DFT-r2SCAN gives an O atom (bonded to 2 In and 2 Zn; 3.46 Å from the defect) at interstitial H (charge +1; as a hydroxyl; nearest metals Zn at 2.4 Å, Ga at 2.5 Å, Ga at 2.6 Å, In at 2.8 Å and In at 3.0 Å) in amorphous InGaZnO4 of low density (4.75 g/cm³) (remark: not checked against measurements; a learned potential made the glass; includes a lasting rearrangement of the glass; without the cell's charged background, about 0.2 eV higher per unit of positive charge; with the core hole its sign may differ) an initial-state O 1s core-level binding energy shift relative to the O average in the defect-free film of 0.05 eV and a ΔEB(O 1s, initial state) with respect to the same site in the defect-free cell of 0.49 eV.